Computed values

r2SCAN predicts that monoclinic HfNbW4Zr2Si8 [Pm] has a theoretical bandgap energy of 0.00 eV.